Computed values

Task: estimate the hybrid DFT (HSE06) result for Al2SSe2 (#9) (+2% (010) biaxial strain).
Answer: calculated band gap 3.4 eV

Q: What does rVV10 give for Te2Se (P63mc) (at 6 GPa)?
A: The volume is 28 Å³/atom.

Q: What does DFT (PBEsol) give for BaIn2LaZn2 (#164)?
A: The energy of formation is -0.4 eV/atom.

Q: What does PBE0 give for Ag2GaLuSe4 (#82)?
A: The calculated smallest direct gap is 2.897 eV, the shear modulus (Hill average) is 12.18 GPa, the Young's modulus (Hill average) is 33.79 GPa, the elastic constant C11 is 58.42 GPa, the elastic constant C12 is 42.81 GPa and the elastic constant C13 is 45.27 GPa.